Calculated properties

According to r²SCAN, a Cᵢ center in tantalum (Ta) (space group Im3̄m) (most stable site, C next to 6 Ta) has a minimum C-Ta distance of 2.05 angstrom and a distance between the C atom and the closest Ta site of the perfect lattice of 1.65 angstrom.